First-principles data

Sc2MgO (space group R-3m), (0001) surface; DFT-r2SCAN; specific surface energy: 1.25 J/m²
cubic ordered W0.25Mo0.75 (space group #225); DFT (LDA); modulus of rigidity: 136 GPa; Young modulus: 356 GPa